cubic AlIrTaLi (110) surface (F-43m, no. 216), 10.8 Å thin film
functional: hybrid DFT (HSE06)
remark: doubtful: it includes the strain energy of another functional's geometry
surface formation energy: 2.63 J m⁻²

SrAl (P63/mmc), (10-10) surface, 3.9 Å film
functional: DFT (PBEsol)
surface formation energy: 0.81 J m⁻²

monoclinic VNbTa3 (010) surface (C2/m, no. 12), 6.8 Å thin film
functional: hybrid DFT (HSE06)
remark: doubtful: it includes the strain energy of another functional's geometry
surface formation energy: 2.51 J m⁻²

tetragonal CuRh (101) surface (I4_1/amd, no. 141), 9.9 Å thin film
functional: HSE12
remark: doubtful: it includes the strain energy of another functional's geometry
surface formation energy: 1.97 J m⁻²

tetragonal Sn6Rh4La (001) surface (I-42m, no. 121), 4.8 Å thin film
functional: r²SCAN+SOC
remark: doubtful: it includes the strain energy of another functional's geometry
surface formation energy: 1.07 J m⁻²

cubic AuSr6Ba2 (111) surface (Fm-3m, no. 225), 21.1 Å thin film
functional: HSE03
remark: doubtful: it includes the strain energy of another functional's geometry
surface formation energy: 0.30 J m⁻²

hexagonal AlAuNb (11-20) surface (P-6m2, no. 187), 6.6 Å thin film
functional: SevenNet-l3i5 (machine-learned potential)
surface formation energy: 1.22 J m⁻²

orthorhombic Ga3NPAs (100) surface (Imm2, no. 44), 3.7 Å thin film
functional: PET-OMAD-S+D3(BJ) (machine-learned potential)
surface formation energy: 0.86 J m⁻²

Mg6Rh2Pd (P-3m1), (0001) surface, 16.9 Å film
functional: MS-B86bl
remark: doubtful: it includes the strain energy of another functional's geometry
surface formation energy: 1.06 J m⁻²

tetragonal AuPdZr4 (110) surface (P4/mmm, no. 123), 4.7 Å thin film
functional: PET-MAD-S 1.6 (machine-learned potential)
surface formation energy: 1.72 J m⁻²

WMo2Ge6 (Immm), (010) surface, 16.4 Å film
functional: r²SCAN+SOC
remark: doubtful: it includes the strain energy of another functional's geometry
surface formation energy: 1.58 J m⁻²

cubic BiAuSr (110) surface (F-43m, no. 216), 7.5 Å thin film
functional: BEEF-vdW
remark: doubtful: it includes the strain energy of another functional's geometry
surface formation energy: 0.48 J m⁻²

tetragonal CrTa3 (110) surface (P4/mmm, no. 123), 4.5 Å thin film
functional: hybrid DFT (HSE06)
remark: doubtful: it includes the strain energy of another functional's geometry
surface formation energy: 2.84 J m⁻²

YAl (Cmcm), (001) surface, 8.8 Å film
functional: DFT (PBEsol)
surface formation energy: 1.25 J m⁻²

tetragonal RhNb (101) surface (P4/mmm, no. 123), 11.4 Å thin film
functional: HSE12s+SOC
remark: doubtful: it includes the strain energy of another functional's geometry
surface formation energy: 2.30 J m⁻²

tetragonal PdVNb6 (100) surface (I4/mmm, no. 139), 9.1 Å thin film
functional: MACE-MPA-0 (machine-learned potential)
surface formation energy: 1.96 J m⁻²

orthorhombic In2CuCa (010) surface (Cmcm, no. 63), 5.3 Å thin film
functional: BLYP
remark: doubtful: it includes the strain energy of another functional's geometry
surface formation energy: 0.39 J m⁻²

tetragonal Pt4V (110) surface (I4/m, no. 87), 8.7 Å thin film
functional: hybrid DFT (HSE06)
remark: doubtful: it includes the strain energy of another functional's geometry
surface formation energy: 2.28 J m⁻²

orthorhombic NiCa2 (001) surface (Cmcm, no. 63), 9.9 Å thin film
functional: MACE-MPA-0 (machine-learned potential)
surface formation energy: 0.57 J m⁻²

rhombohedral NiPt2Si4 (11-20) surface (R-3m, no. 166), 9.4 Å thin film
functional: mBEEF
remark: doubtful: it includes the strain energy of another functional's geometry
surface formation energy: 1.35 J m⁻²

MgSc3Pd2 (P4/mmm), (110) surface, 9.5 Å film
functional: r²SCAN+D3(BJ)-ATM
surface formation energy: 1.41 J m⁻²

monoclinic VCsCl6 (010) surface (C2/m, no. 12), 6.9 Å thin film
functional: PET-OMAD-S (machine-learned potential)
surface formation energy: 0.04 J m⁻²

beta-CdUO4 (010) surface, 10.6 Å thin film
functional: DFT (r2SCAN)
surface formation energy: 0.42 J m⁻²

tetragonal SnCuCa (100) surface (P4/nmm, no. 129), 6.7 Å thin film
functional: DFT (r2SCAN)
surface formation energy: 0.90 J m⁻²

tetragonal AlAg4Au5 (110) surface (P4/mmm, no. 123), 8.3 Å thin film
functional: r²SCAN+rVV10
remark: doubtful: it includes the strain energy of another functional's geometry
surface formation energy: 1.29 J m⁻²

Pt2Ag (P-3m1), (10-11) surface, 13.6 Å film
functional: rMS-RPBEl
remark: doubtful: it includes the strain energy of another functional's geometry
surface formation energy: 1.57 J m⁻²

Ba2Ag (I4/mmm), (100) surface, 12.2 Å film
functional: DFT (PBEsol)
surface formation energy: 0.57 J m⁻²

α-sodium monouranate (100) surface, 5.7 Å thin film
functional: PBEsol+U+D3(BJ)
surface formation energy: 0.86 J m⁻²

V3Ru2Ga2 (R-3m), (10-11) surface, 10.7 Å film
functional: DFT (LDA)
remark: doubtful: it includes the strain energy of another functional's geometry
surface formation energy: 3.07 J m⁻²

tetragonal HgTl2GeTe4 (100) surface (I-42m, no. 121), 12.5 Å thin film
functional: HISS+SOC
remark: doubtful: it includes the strain energy of another functional's geometry
surface formation energy: 0.14 J m⁻²

orthorhombic PtV11 (001) surface (Immm, no. 71), 12.4 Å thin film
functional: PET-OMAD-S (machine-learned potential)
surface formation energy: 2.86 J m⁻²

monoclinic CuI2Br (001) surface (P2_1/m, no. 11), 10.3 Å thin film
functional: DFT (PBEsol)
surface formation energy: 0.18 J m⁻²